Calculated properties

Crystal  System  Theory  Remark  Energy change on going from the polar form to this one [meV per 8-atom cell]
single-layer NbOI2-type NbOFCl with F up and Cl down  in a form with the cell's two metals shifted opposite ways, on the polar form's lattice  r2SCAN+rVV10  not checked against measurements  0.93